Simulation summary

Crystal, Space group, System, Theory, Result, lab value
Mn2BeO4, "I41/amd, No. 141", -, r2SCAN+U, E_form -2.21 eV/atom, -
Au4Pd3Tb, "P-42m, No. 111", -, r2SCAN, mass density 15.13 g/cm^3; density of states at the Fermi energy 0.295 per eV per atom, -
Tc2NbHf, "Fm-3m, No. 225", -, r2SCAN, mass density 11.73 g/cm^3; signed distance to the hull of all other phases (positive above) -26 meV per atom; cohesive energy per atom 6.81 eV/atom; density of states at the Fermi energy 0.80 per eV per atom, -
RbKGdTaO5, P4/nmm, -, r2SCAN, maximum atomic magnetic moment μ_max 6.91 Bohr magnetons; magnetization 0.55 T; energy change from FM to the most stable non-FM ordering 0.0 meV per magnetic atom, -
Al2CuLiS4, "Pc, No. 7", -, PBE, net magnetization 0.00 Bohr magnetons per atom, -
PdBa2F6, "Cmce, No. 64", -, HSE06, calculated Eg 4.10 eV, -
BeZnF4, "I41/a, No. 88", -, HSE06, calculated minimum direct band gap 8.21 eV, -
MgGd2SeS3, "R-3m, No. 166", -, HSE06, calculated minimum direct band gap 2.30 eV, -
KMg(CO3)(HCO3)·H2O, P21, -, PBE0, calculated Eg 7.22 eV, -
Ca8N5, "F-43m, No. 216", -, r2SCAN, atomic volume 20.4 Å^3/atom, -
SnPtSb2, "Immm, No. 71", -, PBE, atomic volume 27.0 Å^3/atom, -
Mn2CuS3, "Cmc21, No. 36", -, r2SCAN, atomic volume 19.7 Å^3/atom, -
InTi2N MAX phase, -, -, PBE, atomic volume 14.5 Å^3/atom, -
ZrLu2S4, "Cmmm, No. 65", -, r2SCAN, mass density 6.30 g/cm^3; cohesive energy per atom 5.85 eV/atom; density of states at the Fermi energy 0.422 per eV per atom, -
RbIBr2, "Pnma, No. 62", -, HSE06, calculated Eg 3.02 eV, -
La12Mn2Ag3Zn2, Immm, -, r2SCAN, net magnetization 0.00 Bohr magnetons per atom, -
PdCuAu, I4mm, -, r2SCAN, K0 168 GPa, -
VReBr6, R3, -, r2SCAN+U, E_form -0.75 eV/atom, -
monoclinic ScSr2SbO6, -, -, DD-r2SCANH with spin-orbit coupling, calculated Eg 7.08 eV, -
KCs2As, "P21/m, No. 11", -, r2SCAN+rVV10, net magnetization 0.00 Bohr magnetons per atom, -
BeFeSi, "Fdd2, No. 43", -, r2SCAN, E_form -0.27 eV/atom, -
KTl3CuCl5, P-4m2, -, r2SCAN+rVV10, atomic volume 25.3 Å^3/atom, -
SrMn3Cu2Bi4, P-3m1, -, r2SCAN, net magnetization 1.30 Bohr magnetons per atom, -
V3Zn2LiO8, "C2/m, No. 12", -, r2SCAN+U, voltage averaged over the extraction of all lithium 3.64 V, -
Cu3ScS3, R-3, -, r2SCAN+rVV10, net magnetization 0.00 Bohr magnetons per atom, -
Pt7Li, "Fm-3m, No. 225", -, r2SCAN, net magnetization 0.00 Bohr magnetons per atom, -
Al3PdNi, "P-3m1, No. 164", -, r2SCAN, net magnetization 0.00 Bohr magnetons per atom, -
Co2CaO4, "P2/m, No. 10", no spin, r2SCAN+U, elastic shear modulus 98.3 GPa; elastic modulus 246 GPa, -
La3BiO4Cl4, P4mm, -, r2SCAN+D3, calculated Eg 3.26 eV, -
RhOBr, Pmmn, -, HSE06, calculated Eg 1.39 eV, -
β1-InMg3, -, -, PBE, K0 39 GPa, -
BaN6, "P21/m, No. 11", -, r2SCAN, mass density 3.23 g/cm^3; signed distance to the hull of all other phases (positive above) 58 meV per atom; cohesive energy per atom 4.63 eV/atom, density = 3.22 g/cm³